Simulation summary

Compound	Symmetry	Functional	Cs–neighbour distance averaged over the 4 closest atoms [Å]	K–neighbour distance averaged over the 4 closest atoms [Å]
Cs2K2NiO4	Cm	DFT-HSE06	2.892	2.777